{"formula": "reactant-side complex (gas-phase protolysis, InF3 + CH3SH → In(CH3S)F2 + HF)", "case": "multiplicity: singlet", "xc": "ωB97X-D3(BJ)", "In-F distance (bond that the reaction breaks) [Å]": 1.96, "In-F Mayer bond order (bond that the reaction breaks)": 0.80, "H-S distance (bond that the reaction breaks) [Å]": 1.34, "H-S Mayer bond order (bond that the reaction breaks)": 0.94, "In-S distance (bond that the reaction forms) [Å]": 2.58, "In-S Mayer bond order (bond that the reaction forms)": 0.49}